crystal, symmetry, case, functional, remark, result
Ga2AlP3, P3m1, -1.2% biaxial strain in the (0001) plane, GFN1-xTB (tight binding), -, ΔE vs. the undeformed cell 3.073 meV per atom; average in-plane stress (σxx + σyy)/2 (tensile > 0) -1.896 GPa
HZO, P2₁/m, under biaxial strain of +2.4% in the (010) plane, PET-OMat-S (machine-learned potential), -, ΔE vs. the undeformed cell 9.503 meV per atom; average in-plane stress (σxx + σyy)/2 (tensile > 0) 5.124 GPa
Ti₂Mo₂CN₃, P3m1, "uniaxial ε_[0001] = -1.5%, ε⊥ = 0", DFT (PBE), -, ΔE vs. the undeformed cell 5.274 meV per atom; axial stress under uniaxial loading (tensile positive) -10.92 GPa
TiOHCl, Pmm2, "(001)-plane biaxial strain: +1.6%, cell clamped out of plane", DFT (LDA), doubtful, ΔE vs. the undeformed cell 4.800 meV per atom; average in-plane stress (σxx + σyy)/2 (tensile > 0) 4.123 GPa
Mg₃SnSe₂Te₂, Pmmm, +0.75% uniaxial strain parallel to [001], PET-OMAD-S (machine-learned potential), -, ΔE vs. the undeformed cell 0.324 meV per atom; axial stress under uniaxial loading (tensile positive) 0.610 GPa
BaCaTi₂O₆, Imm2, "uniaxial ε_[100] = -3%, ε⊥ = 0", DFT (PBE), -, ΔE vs. the undeformed cell 9.576 meV per atom; axial stress under uniaxial loading (tensile positive) -8.075 GPa
Sb₂SSeTe, R3m, under biaxial strain of -0.75% in the (0001) plane, PBE+D3(BJ), -, ΔE vs. the undeformed cell 0.887 meV per atom; average in-plane stress (σxx + σyy)/2 (tensile > 0) -0.697 GPa
YSc4AlN6, P4mm, +1% biaxial strain in the (001) plane, DFT (PBEsol), -, ΔE vs. the undeformed cell 2.522 meV per atom; average in-plane stress (σxx + σyy)/2 (tensile > 0) 3.741 GPa
W4Se7S, Cm, +0.75% shear strain between [001] and [010], PET-OMat-S+D3(BJ) (machine-learned potential), -, ΔE vs. the undeformed cell 0.258 meV per atom; shear stress 0.566 GPa
Sn₂GeTe₃, P-3m1, +2% uniaxial strain parallel to [0001], DFT (PBEsol), doubtful, ΔE vs. the undeformed cell 1.776 meV per atom
Y2TaNbO8, C2, -1.5% uniaxial strain along [010], DFT (r2SCAN), -, ΔE vs. the undeformed cell 1.841 meV per atom; axial stress under uniaxial loading (tensile positive) -3.072 GPa
TaW3N4, Amm2, +2% biaxial strain in the (001) plane, PET-OMAD-S (machine-learned potential), -, ΔE vs. the undeformed cell 15.91 meV per atom; average in-plane stress (σxx + σyy)/2 (tensile > 0) 12.54 GPa